Computed values

Compound; Symmetry; Functional; Electron-phonon resistivity at 300 K [μΩ·cm]
La₂AuSi₃; P-6m2, #187; PBEsol; 49.0